DFT results

formula & space group & system & theory & result \\
\hline
TiMoB2 & Amm2 & (013) surface & r2SCAN & surface energy 3.60 J/m2 \\
Mg3Hg12FeS16 & I-43m & (001) surface & r2SCAN+rVV10 & work function 4.05 eV \\
BeSiAsP & I212121 & (012) surface & the study of adsorption in HSE06 (starting from r2SCAN's structures) & adsorption energy of O by HSE06 -0.02 eV \\
Cs2SiSe4 & C2/m & - & a learned potential, on slabs that it relaxed and DFT didn't & mean surface energy of the equilibrium shape, from slabs that a learned potential relaxed and DFT didn't 0.22 J/m²; share of the equilibrium shape on its main form of face, from slabs that a learned potential relaxed and DFT didn't 33 %; flatness of the equilibrium shape, from slabs that a learned potential relaxed and DFT didn't 1.11; elongation of the equilibrium shape, from slabs that a learned potential relaxed and DFT didn't 1.37; sphericity of the equilibrium shape, from slabs that a learned potential relaxed and DFT didn't 0.888 \\
(131)-oriented La2SnSb surface & Cmcm & - & r2SCAN & surface energy 0.76 J/m2 \\
(21-31)-oriented ErMgAu surface & P-62m & - & r2SCAN & surface energy 1.19 J/m2 \\
Ag2MgGeTe4 & I-42m & - & r2SCAN & shear modulus 14 GPa; Young's modulus 37 GPa \\
Ga4As3Se & I-42m & - & r2SCAN+rVV10 & shear modulus 7 GPa; Young's modulus 21 GPa \\